{"compound": "Ru(101̄1) covered by tetragonal HfO₂(001) (distorted by relaxation)", "method": "r2SCAN+rVV10", "remark": "this method missed its lab check", "out-of-plane electronic dielectric constant of the film": 4.44}